Computed values

An O atom (bonded to 1 In, 1 Ga and 2 Zn; 3.62 Å from the defect) at interstitial H (charge +1; as a hydroxyl; nearest metals Zn at 2.4 Å, Zn at 2.5 Å, In at 2.6 Å, In at 2.8 Å and Ga at 3.3 Å) in amorphous phase of InGaZnO4 (3 K/ps quench) was studied in HSE06 on r²SCAN geometries (remark: such values missed their lab check; a learned potential made the glass), where its ¹⁷O quadrupolar coupling constant C_Q equals 3.14 MHz.
Within HSE06 on r²SCAN geometries, an O atom (bonded to 1 In and 2 Ga at 1.81 to 2.31 Å) in a-InGaZnO (In:Ga:Zn = 1:3:2) (pristine structure from quench run 4) (remark: such values missed their lab check; a learned potential made the glass; the sign means little, as η is near 1) is found to have a ¹⁷O quadrupolar coupling constant C_Q of -5.25 MHz.